Task: estimate the DFT (r2SCAN) result for Lu-substituted polar orthorhombic Hf0.5Zr0.5O2 with Lu on 6.25% of cation sites and 1.56% of the O sites vacant to compensate it ((001) thin film under +2% biaxial strain, one quasirandom Hf15Zr15Lu2O63 supercell) (remark: not checked against measurements).
Answer: cell length a 5.377 Å, lattice constant b 5.163 Å and c-axis lattice parameter 5.044 Å

Q: What does ωB97M-V without VV10//ωB97X-D3(BJ) give for gaseous Pt(CO)2 (name: dicarbonylplatinum)?
A: The dipole moment is 0.12 D.

Q: What does LAK on r2SCAN geometries give for an O atom (bonded to 3 In; 3.45 Å from the defect) at an O vacancy holding two H (charge +2; as one H on metal and a hydroxyl; the missing O was bonded to 4 In; nearest metals In at 2.1 Å, In at 2.5 Å, In at 2.8 Å, In at 2.9 Å and In at 3.5 Å) in amorphous form of In2O3 (remark: such values missed their lab check; a learned potential made the glass)?
A: The C_Q(¹⁷O) is 4.50 MHz.

Q: What does r2SCAN-D4//ωB97X-D3(BJ) give for dissociative ionization of gaseous HfF4(CO) into HfF3(CO) + F⁺ + 2 e⁻ by electron impact (remark: not checked against measurements)?
A: The 0 K thermochemical threshold energy is 23.85 eV.

Q: What does r2SCAN ΔSCF give for an O atom (neighbours Ga at 1.89 Å (which has 3 O), Zn at 1.99 Å (4 O), Zn at 2.01 Å (4 O), Ga at 2.34 Å (5 O); 1.63 Å from the defect) at an O vacancy holding one H (charge -1; as H on metal; the missing O was bonded to 2 Ga and 2 Zn; nearest metals Zn at 2.0 Å, Ga at 2.0 Å, Zn at 2.0 Å, Ga at 2.4 Å and Zn at 3.3 Å) in amorphous form of InGaZnO4 (remark: not checked against measurements; a learned potential made the glass; metals trap two of the electrons, and in HSE06 such forms are almost never as stable as charge +1; without the cell's charged background, about 0.2 eV higher per unit of positive charge)?
A: The O 1s core-level binding energy shift relative to the O average in the defect-free film is -0.63 eV.

Task: estimate the hybrid DFT (HSE06) result for Ag migration by the interstitial mechanism in wurtzite GaN (P63mc) (path: the lowest for long-range travel within one plane, charge +1) (remark: not checked against measurements).
Answer: E_mig 0.32 eV

Task: estimate the LAK on r2SCAN geometries result for an O atom (bonded to 3 In; to 3 In and 1 Zn without the defect; 2.76 Å from the defect) at an O vacancy holding one H (charge +1; as H on metal; the missing O was bonded to 3 In; nearest metals In at 2.0 Å, In at 2.3 Å, In at 2.4 Å, In at 3.1 Å and In at 3.6 Å) in amorphous In-Ga-Zn-O (In:Ga:Zn = 10:1:1) (remark: such values missed their lab check; a learned potential made the glass).
Answer: C_Q(¹⁷O) 3.19 MHz

Task: estimate the DFT (r2SCAN) result for the Al_Y-H_i complex in cubic O3Y2 (Ia-3) (charge +1, C1 symmetry, atom: the defect's Al, with 4 O and 1 H as neighbours) (remark: the structure may be metastable in r2SCAN).
Answer: Einstein wavenumber ν̃_E in the stiffest direction with the remaining atoms held fixed 468 cm^-1, Einstein wavenumber along the intermediate principal axis (all other atoms fixed) 461 cm^-1 and lowest principal Einstein frequency of the atom with the rest of the lattice held fixed 416 cm^-1

Task: estimate the r2SCAN with semicore states result for a Ga atom (bonded to 5 O at 1.89 to 2.00 Å) in non-crystalline In-Ga oxide of metal composition In:Ga = 1:2 (quenched sample no. 1, free of defects) (remark: such values missed their lab check; a learned potential made the glass).
Answer: gallium-71 quadrupolar coupling C_Q 22.1 MHz

Q: What does DFT-PBEsol give for C at the asymmetric 52.2° grain boundary (3 -4 0)/(2 -11 10) (Σ75) in fcc Rh (lowest arrangement found, 5.54 solute atoms per nm²) (remark: not checked against measurements; the solute changed the boundary's structure; a lower structure may exist)?
A: The per-solute average segregation energy vs. the ground-state site in bulk Rh, negative if bound is -0.68 eV.

Q: What does hybrid DFT (HSE06) give for an N vacancy near the interface of pseudomorphic Al0.25Ga0.75N on GaN(0001) (d = 3.5 Å into Al0.25Ga0.75N from interface 1, (0001) Ga-face of GaN abutting Al0.25Ga0.75N, NN: 1 Al + 3 Ga) (remark: one site in one model; one charge is only metastable; this method missed its lab check)?
A: The 0/-1 trap level above the Al0.25Ga0.75N valence band edge is 3.57 eV and the EC − Et (0/-1, Al0.25Ga0.75N) is 0.14 eV.

Task: estimate the transition-state theory on HSE06-D3(BJ)//r2SCAN+rVV10 result for the reaction N-HfCl3* + N2H4 → N-HfCl2(NHNH2)* + HCl (co-reactant's ligand exchange; following N-H* + HfCl4 → N-HfCl3* + HCl; the grafted Hf is bonded to one N and three NH2 of the surface) on β-Si3N4(0001) with 6.0 NH2 and 6.0 NH per nm² (1.50 nm² cell) (remark: r2SCAN+rVV10 missed its lab check on barriers; a higher saddle may lie on the way; the products lie above the transition state).
Answer: log rate (base 10, s⁻¹ per free site) with the gas at 1 Torr as the initial state, at 100 °C -5.4, log rate (base 10, s⁻¹ per free site) with the gas at 1 Torr as the initial state, at 200 °C -4.2, log rate (base 10, s⁻¹ per free site) with the gas at 1 Torr as the initial state, at 300 °C -3.4, log rate (base 10, s⁻¹ per free site) with the gas at 1 Torr as the initial state, at 400 °C -2.8, log10(k/s⁻¹) from an intermediate at 100 °C -1.7 and log10(k/s⁻¹) from an intermediate at 200 °C 1.3

Task: estimate the DFT-PBEsol result for HfOs (Pm-3m) (r2SCAN structure).
Answer: Fermi velocity averaged over the Fermi surface 9.10 ×10⁵ m/s

Q: What does ωB97M-V//ωB97X-D3(BJ) give for gaseous WCl3Br⁺ (cation of: bromotrichlorotungsten)?
A: The ground-state multiplicity is 2.

Task: estimate the r2SCAN+rVV10 result for wurtzite Al0.67Sc0.33N with Hf on 6.25% of the cation sites and compensating vacancies on 2.08% of the cation sites (stress-free, one quasi-random Al28Sc16Hf3N48 cell, single domain) (remark: not checked against measurements).
Answer: piezoelectric modulus e33 2.69 C m⁻², piezoelectric modulus e31 -0.67 C m⁻², piezoelectric modulus e15 -0.20 C m⁻² and clamped-film piezoelectric coefficient e31,f -2.53 C m⁻²

Task: estimate the optB88-vdW//rev-vdW-DF2 result for BC adsorbed at the (011) face of IrSi with Si termination (axis convention b < a < c) (remark: the same calculation in rev-vdW-DF2 missed its lab check; the surface itself rearranges).
Answer: formation energy relative to BH3(g), CH4(g) and H2(g) 1.80 eV

Q: What does PBE0-D3(BJ)/SMD//B3LYP-D4 give for the aqueous cleavage of the Si-O bond of Si(OSiH3)F2-OSiH3 (a cluster model of SiO2) by HF with HCl (3 further explicit waters, etchant at 1 mol/L, its parts already together, associative path) (remark: this method missed its lab check)?
A: The Gibbs energy of activation at 25 °C taken as the largest increase from the reactants or any preceding minimum is 54.7 kJ mol⁻¹ and the log10 of the reaction rate per bond in 1/s from the Eyring equation at 25 °C with the preassociated etchant complex at 1 M is 3.2.

Task: estimate the rev-vdW-DF2 with spin-orbit coupling result for a 5-layer stack of BN in Ab Ca Ab Ba Ac stacking (site letters run upward through the stack, cations lowercase and anions uppercase) (remark: not checked against measurements).
Answer: mean electrostatic potential at the atomic positions in layer 2 referenced to that in layer 1 (bottom layer counted first) -103.1 mV, mean electrostatic potential at the atomic positions in layer 3 referenced to that in layer 2 (bottom layer counted first) 136.0 mV, mean electrostatic potential at the atomic positions in layer 4 referenced to that in layer 3 (bottom layer counted first) 5.2 mV and mean electrostatic potential at the atomic positions in layer 5 referenced to that in layer 4 (bottom layer counted first) 105.1 mV

Task: estimate the ωB97M(2)//PBE0-D3(BJ) result for the gas-phase reaction NHCHCHNH → NHCHCNH + H (remark: not checked against measurements).
Answer: reaction enthalpy ΔrH at T = 298 K 402.8 kJ mol⁻¹

Task: estimate the RPBE//r2SCAN+rVV10 result for the reaction Hf* + 4 F* + Al(CH3)3(g) → Hf vacancy + HfF3(CH3)(g) + AlF(CH3)2(g) at a top Hf atom (originally bonded to 5 F and 1 O) on amorphous HfO2 with 6.7 F per nm² (1.19 nm² cell) (remark: r2SCAN+rVV10 missed its lab check on which materials etch; one patch of a glass that a learned potential made; the surface is metastable, as it has a lower form).
Answer: overall reaction energy per atom removed 1.66 eV

Q: What does r2SCAN+rVV10 give for initially bare RuAl(110), after adsorbing 1.0 Cl per nm² (1.00 nm² cell) (remark: r2SCAN+rVV10's magnetism here may be an artefact)?
A: The mean Bader charge (added Cl bonded to 1 Al and 2 Ru) is -0.66 e, the mean Cl-Ru bond length (added Cl bonded to 1 Al and 2 Ru) is 2.491 Å and the mean Cl-Al bond length (added Cl bonded to 1 Al and 2 Ru) is 2.410 Å.

Q: What does DD-PBE0 on HSE06 geometries give for a vacancy of Ge next to interstitial F in zinc-blende SiGe (F-43m) (an ordered alloy, charge -1, spin 1, about Cs symmetry, nucleus: Si with 4 Ge at 2.40 Å, 6.09 Å from the atom with the most spin, mean of 2 alike) (remark: the isotropic part lacks core polarization)?
A: The ²⁹Si isotropic hyperfine coupling constant is -7.44 MHz and the b(²⁹Si) (A∥ = a + 2b) is -0.83 MHz.

Task: estimate the RPBE//rev-vdW-DF2 result for Al(Me-amd)Cl* → Al(Me-amd)* + Cl* on the Al/Co-terminated CoAl(110) surface (Me-amd: N,N'-dimethylacetamidinate) (remark: this method puts whole depositions too far uphill).
Answer: reaction energy with each species adsorbed separately -0.14 eV

Q: What does r2SCAN-D4//ωB97X-D3(BJ) give for electron-induced dipolar dissociation (DD) of an isolated Sb(NH2) molecule into Sb⁺ and [NH2]⁻ (remark: not checked against measurements; a ground state's spin is unsure; an atom's spin-orbit lowering may be too small)?
A: The 0 K thermochemical threshold energy is 10.63 eV.

Q: What does DD-PBE0 give for interstitial oxygen in amorphous indium gallium oxide (In:Ga = 1:1) (site that forms a peroxide in charge state 0, with one O bonded to Ga at 2.00 Å and In at 2.16 Å and the other to In at 2.22, 2.34 and 2.53 Å, EF at the CBM, relative to ½O2) (remark: a learned potential made the glass; not checked against measurements, and a related check on crystals missed; one site in one model)?
A: The charged-state formation energy (q = 0) is 1.09 eV and the charged-state formation energy (q = -2) is -1.58 eV.

Q: What does r2SCAN on PBEsol geometries give for chemical (antisite) disorder in Al3Sc (Pm-3m) (long-range atomic order 0.74, ordered limit 1, random limit 0)?
A: The N(EF) is 0.43 states/(eV atom) and the excess energy per atom over the defect-free crystal is 0.145 eV per atom.

Q: What does ωB97X-D3(BJ) give for gaseous SiH3(OPh)⁺ (doublet, cation of: (phenoxy)silane)?
A: The distance from central Si to ligand H is 1.476 Å, the Si–O distance is 1.742 Å, the θ_min(H–Si–H) is 113 degrees, the widest H–Si–H angle is 115 degrees, the min ∠H-Si-O is 103 degrees and the ∠(H–Si–O)_max is 105 degrees.

Q: What does HSE06 on r2SCAN+rVV10 geometries give for an unsupported 5-cation-layer Hf0.5Zr0.5O2 (100) slab cleaved from the monoclinic P21/c phase (alternating Hf/Zr atomic layers, clean surfaces) (remark: this method missed its lab check; the k-mesh can miss a band edge)?
A: The ionization energy from the bulk VBM at the surface with the higher vacuum level is 8.58 eV and the ionization energy (IE) from the bulk VBM to the lower of the two faces' vacuum levels is 8.32 eV.

Q: What does DFT (r2SCAN) give for the C_O-V_O complex in monoclinic O2Zr (P21/c) (defect charge -2, O site with CN = 4, host d(O–Zr) = 2.15–2.27 Å) (remark: such values missed their lab check)?
A: The initial-state O 1s core-level binding energy shift relative to the pristine crystal for an atom 3.3 Å from the defect center is -0.43 eV, the initial-state O 1s core-level binding energy shift relative to the pristine crystal for an atom 3.9 Å from the defect center is -0.24 eV, the initial-state O 1s core-level binding energy shift relative to the pristine crystal for an atom 4.0 Å from the defect center is -0.38 eV and the initial-state O 1s core-level binding energy shift relative to the pristine crystal for an atom 5.4 Å from the defect center is -0.51 eV.

Task: estimate the r2SCAN+rVV10 result for the etch step (*CH2)2(*O)SiF + CH3F(g) → (*CH2)(*O)SiF2 + *CH2(CH3) (CH3F breaking the Si-C back bond; CH2 in place of two of the site's O neighbours) on α-cristobalite SiO2(101) with 4.9 single silanols per nm² (1.63 nm² cell).
Answer: bond length of the newly formed Si–F bond in the product state 1.60 Å and length of the new C-C bond in the product 1.54 Å

Task: estimate the r2SCAN with semicore states result for an In atom (bonded to 5 O at 2.05 to 2.27 Å) in amorphous In-Ga-Zn-O (In:Ga:Zn = 5:1:3) (quenched sample no. 1, free of defects) (remark: such values missed their lab check, which had only other elements; a learned potential made the glass).
Answer: ¹¹⁵In NQCC (C_Q) -351 MHz

Q: What does r2SCAN+rVV10 on rescaled PBEsol geometries give for atomic fluorine adsorbed on the (111) surface of Cu (Fm-3m) (surface: vicinal (557) (no reconstruction), step: type A (close-packed, square microfacet), terrace width: 12.4 Å, coverage: 1 F per 7.6 Å of step, site: terrace-center hcp, coordination: 3 terrace Cu) (remark: not checked against measurements)?
A: The relative energy ΔE with respect to the most favorable terrace site is 0.06 eV.